DFT results

YKS₂ in R-3m (biaxial ε_∥ = -0.75%, (0001) plane) was studied in SevenNet-l3i5+D3(BJ) (machine-learned potential), where its strain energy equals 0.829 meV/atom and its mean in-plane stress (negative in compression) equals -0.710 GPa.
Al₂ScN₃ in P3m1 (+3% strain along [0001], no Poisson relaxation) was studied in MACE-MPA-0 (machine-learned potential), where its strain energy equals 9.112 meV/atom and its uniaxial stress σ (positive in tension) equals 8.035 GPa.
Within EAM (force field), TaNi2 in I4/mmm (-1% uniaxial strain along [110]) (remark: doubtful: it relaxed to a cell whose proportions differ from the given one's by over 8%) is found to have a strain energy of 0.571 meV/atom and a uniaxial stress σ (positive in tension) of -1.381 GPa.
Within GFN1-xTB (tight binding), w-BN in P63mc (+3% shear strain between [1-100] and [0001]) is found to have a strain energy of 5.117 meV/atom and a shear stress of 9.246 GPa.
AlB3N4 in P-4m2 (-2.25% biaxial strain in the (100) plane, other dimensions held) was studied in GFN1-xTB (tight binding), where its strain energy equals 17.42 meV/atom and its mean in-plane stress (negative in compression) equals -18.18 GPa.
Within PBE+D3, GeSiC₂ in P-6m2 (strained +2.25% in shear between [11-20] and [0001]) is found to have a strain energy of 0.127 meV/atom and a shear stress of 0.115 GPa.
Within LCBOP (force field), C in Fd-3m (-0.8% biaxial strain in the (001) plane) is found to have a strain energy of 2.663 meV/atom and a mean in-plane stress (negative in compression) of -9.492 GPa.
Within PBEsol, zinc-blende ZnS in F-43m (-1% biaxial strain in the (001) plane) is found to have a strain energy of 1.291 meV/atom and a mean in-plane stress (negative in compression) of -0.966 GPa.
Within MEAM (force field), rock-salt TiC in Fm-3m (-1.5% axial strain in the [111] direction) is found to have a strain energy of 2.531 meV/atom and a uniaxial stress σ (positive in tension) of -4.998 GPa.
Within PET-OMAD-S (machine-learned potential), alpha-Sn in Fd-3m (biaxial ε_∥ = +4.5%, (001) plane) is found to have a strain energy of 18.77 meV/atom and a mean in-plane stress (negative in compression) of 1.675 GPa.
Within PBEsol, cuprite Cu₂O (+1% axial strain in the [001] direction) is found to have a strain energy of 0.107 meV/atom and a uniaxial stress σ (positive in tension) of 0.231 GPa.
CaLi₂GeO₄ in I-42m (biaxial ε_∥ = +3%, (001) plane) was studied in PBEsol+D3, where its strain energy equals 10.40 meV/atom and its mean in-plane stress (negative in compression) equals 5.040 GPa.
AlAs (+3% axial strain in the [001] direction) was studied in GFN1-xTB (tight binding), where its strain energy equals 3.046 meV/atom and its uniaxial stress σ (positive in tension) equals 1.583 GPa.
γ-AlTi in P4/mmm (biaxial ε_∥ = -1.5%, (001) plane) was studied in MEAM (force field), where its strain energy equals 2.929 meV/atom and its mean in-plane stress (negative in compression) equals -2.042 GPa.
4H-Ag (biaxial ε_∥ = -4.5%, (0001) plane) was studied in r2SCAN (remark: doubtful), where its strain energy equals 53.22 meV/atom.
ZnMgO₂ in R-3m (biaxial ε_∥ = +0.75%, (11-20) plane) was studied in rigid-ion Morse (force field), where its strain energy equals 1.160 meV/atom and its mean in-plane stress (negative in compression) equals 2.639 GPa.
Within rigid-ion Morse (force field), rhombohedral TiBaO₃ (+3% axial strain in the [0001] direction) (remark: doubtful) is found to have a strain energy of 10.70 meV/atom and a uniaxial stress σ (positive in tension) of 8.836 GPa.
antifluorite Li₂Te (-1.2% axial strain in the [111] direction) was studied in PET-OMAD-S+D3(BJ) (machine-learned potential), where its strain energy equals 0.463 meV/atom and its uniaxial stress σ (positive in tension) equals -0.593 GPa.
Within MACE-MPA-0 (machine-learned potential), InP (biaxial ε_∥ = +2%, (110) plane) is found to have a strain energy of 8.017 meV/atom and a mean in-plane stress (negative in compression) of 2.369 GPa.
Sn₂GeSi in P-4m2 (biaxial ε_∥ = +1.2%, (001) plane) was studied in SevenNet-l3i5 (machine-learned potential), where its strain energy equals 1.936 meV/atom and its mean in-plane stress (negative in compression) equals 0.912 GPa.
NiSi₃P₄ in I-42m (biaxial ε_∥ = +2%, (001) plane) was studied in PBEsol, where its strain energy equals 7.049 meV/atom and its mean in-plane stress (negative in compression) equals 3.235 GPa.
AlB₂N₃ in I-4m2 (biaxial ε_∥ = -0.5%, (100) plane) was studied in PBEsol, where its strain energy equals 0.930 meV/atom and its mean in-plane stress (negative in compression) equals -3.966 GPa.
zinc-blende BP in F-43m (+1% strain along [111], no Poisson relaxation) was studied in PBEsol, where its strain energy equals 1.303 meV/atom and its uniaxial stress σ (positive in tension) equals 4.100 GPa.
Within PET-MAD-S 1.6 (machine-learned potential), ZnSr₂N₂ in I4/mmm (+2.25% biaxial (001) strain at constant perpendicular cell length) is found to have a strain energy of 8.679 meV/atom and a mean in-plane stress (negative in compression) of 3.062 GPa.
ZnO in F-43m (+3% biaxial strain in the (111) plane, other dimensions held) was studied in Tersoff (force field), where its strain energy equals 20.49 meV/atom and its mean in-plane stress (negative in compression) equals 8.739 GPa.
Within GFN1-xTB (tight binding), wurtzite GaN in P63mc (-3% uniaxial strain along [0001]) is found to have a strain energy of 6.826 meV/atom and a uniaxial stress σ (positive in tension) of -5.623 GPa.
Within r2SCAN, ZnSe (-1.6% axial strain in the [001] direction) is found to have a strain energy of 0.957 meV/atom and a uniaxial stress σ (positive in tension) of -0.827 GPa.
hexagonal La₂O₃ (biaxial ε_∥ = -1.2%, (0001) plane) was studied in PBEsol, where its strain energy equals 3.632 meV/atom and its mean in-plane stress (negative in compression) equals -2.972 GPa.
PbFCl-type LaSF (biaxial ε_∥ = -1.5%, (001) plane) was studied in PET-MAD-S 1.6 (machine-learned potential), where its strain energy equals 4.195 meV/atom and its mean in-plane stress (negative in compression) equals -2.400 GPa.
Within GFN1-xTB (tight binding), GaAlAs2 in P3m1 (+1.2% uniaxial strain along [0001]) is found to have a strain energy of 1.112 meV/atom and a uniaxial stress σ (positive in tension) of 1.291 GPa.
Within PBEsol, ZnMgSe₂ in R-3m (strained +3.38% in shear between [11-20] and [0001]) is found to have a strain energy of 2.261 meV/atom and a shear stress of 1.106 GPa.
AlSb in F-43m (-1.5% uniaxial strain along [110]) was studied in PBE+D3, where its strain energy equals 1.697 meV/atom and its uniaxial stress σ (positive in tension) equals -1.208 GPa.